Simulation summary

Within EAM (force field), orthorhombic TaW₂ in Fmmm (biaxially strained by +1.2% in the (001) plane) is found to have a lowest optical phonon at the zone centre (negative if imaginary) of 87.82 cm⁻¹.
InBN2 in Cm was studied in DFT-PBE, where its hole mass (harmonic mean over directions) equals 0.375 m_e.
trigonal LiSbTe₂ in P-3m1 (uniaxial strain ∥ [0001]: -2%) was studied in DFT-r2SCAN, where its energy relative to the unstrained cell equals 1.247 meV/atom and its uniaxial stress, positive in tension equals -0.827 GPa.
Within MACE-MPA-0+D3(BJ) (machine-learned potential), rhombohedral MgZn₄O₅ in R3m is found to have a volume of 12 Å³ per atom.